Calculated properties

1. cubic purple plague in Fm-3m, no. 225, fluorite-type structure, in tension along [111], other stresses relaxed: r2SCAN d_min(Au–Al) at peak stress (neighbor pairs of the unstrained lattice) 2.62 Å, max. Au-Al interatomic distance at max. stress (zero-strain neighbor list) 3.05 Å, min. Al-Al distance at max. stress (neighbors defined at zero strain) 2.97 Å, length of the longest original Al–Al bond at the stress maximum 3.34 Å